Simulation summary

Within r²SCAN, Ba2CaGa (Cmcm) is found to have a density of 3.45 g cm⁻³ and an atomisation energy per atom of 2.48 eV/atom. Within r²SCAN, orthorhombic rubidium pentafluoroantimonate (Cmcm, orthorhombic) (remark: without LO-TO splitting) is found to have a highest phonon wavenumber at q = 0 (without LO–TO splitting) of 541 cm⁻¹. Nb4AlC3 (P63/mmc) was studied in r2SCAN, from the Fermi surface, where its average plasma frequency equals 3.08 eV. cubic potassium sodium hexafluorosilicate (F-43m, cubic) was studied in HSE06, on the structure from r2SCAN+rVV10, where its HSE06 electronic dielectric constant equals 1.78. orthorhombic Ir2GeSi (Pmc2_1, orthorhombic) was studied in r2SCAN with the coupling to phonons, where its r2SCAN Sommerfeld coefficient equals 14.96 mJ/(mol K²). monoclinic palladium selenite (P2_1/m, monoclinic) was studied in Boltzmann equation in r2SCAN+rVV10, where its directionally averaged lattice thermal conductivity κL at 300 K from the r2SCAN phonon BTE equals 8.42 W/m·K, its κ_lat along the lowest-conductivity axis (T = 300 K, BTE, r²SCAN) equals 3.30 W/m·K and its proportion of κL due to wave-like phonon tunnelling at 300 K (Boltzmann equation, r2SCAN) equals 1 %. Within r²SCAN, Y2Ti3O9 (P-3c1) is found to have a mean atomic volume of 11.8 Å^3/atom. tetragonal TiCoAl5 (P4/mmm, tetragonal) was studied in r²SCAN, where its E_f equals -0.42 eV/atom. tetragonal calcium thioaluminate (I-4, tetragonal) (compare: structure) was studied in PBE against the same structure, where its energy with respect to the lower-energy polymorph reported for the trial (PBE) equals 41 meV/atom. cubic caesium tetrafluoroborate (F-43m, cubic) was studied in r²SCAN, where its high-frequency dielectric constant equals 1.83, its frequency of the lowest-lying optical mode equals 52 cm⁻¹, its highest optical phonon frequency for q → 0 including the nonanalytic term equals 1126 cm⁻¹ and its negative-permittivity bandwidth in the 770–1250 cm⁻¹ range equals 67 cm⁻¹. Within r²SCAN, Eu3MgSi2O8 (P-3) (remark: the magnetic order is undecided) is found to have a maximum local magnetic moment of 6.86 μB and a net magnetization of 1.38 T. Within HSE, trigonal caesium sulfate (P-3m1, trigonal) is found to have a calculated band gap Eg of 6.67 eV.